Compound  Space group  System  Theory  Remark  Lowest stable charge [e]
corundum (Al2O3)  -  Al-site La complexed with Al-site C  DFT-HSE06  C_Al–La_Al(-5) can rearrange into a lower defect; C_Al–La_Al(-5) has rearranged away from the named sites; the host may rearrange around C_Al–La_Al(-5); C_Al–La_Al(-5) may not be converged; shallow levels aren't counted  -5
monoclinic HfO2  P21/c  C on O's site next to Sn on Hf's site  DFT-HSE06  some electrons of C_O–Sn_Hf(-4) may be the host's own; shallow levels aren't counted  -4